First-principles data

V_O with added F near the a-Al2O3/a-InGaZnO4 interface (2.4 Å into the a-InGaZnO4 from interface 1) was studied in r2SCAN meta-GGA (remark: one site in one model; a nearby site is lower; a lower state of another sort isn't counted; a lower structure may be missing; not checked against measurements), where its binding energy (positive if bound) relative to a free F atom (Fermi level at the VBM of amorphous InGaZnO4) equals 4.16 eV, its binding energy (positive if bound) relative to a free F atom (Fermi level at mid-gap of amorphous InGaZnO4) equals 4.91 eV and its binding energy (positive if bound) relative to a free F atom (Fermi level at the CBM of amorphous InGaZnO4) equals 5.67 eV. Within HISS, a Si dangling bond (backed by three O) with added F near the interface of SiO2 on Si(001) (model 4) (3.3 Å into the amorphous SiO2 from interface 1) (remark: one site in one model; its depth differs with its charge; the site was built around H, so may be tight; a lower structure may be missing; not checked against measurements) is found to have a binding energy (positive if bound) relative to a free F atom (Fermi level at the VBM of Si) of 6.11 eV and a binding energy (positive if bound) relative to a free F atom (Fermi level at mid-gap of Si) of 6.81 eV.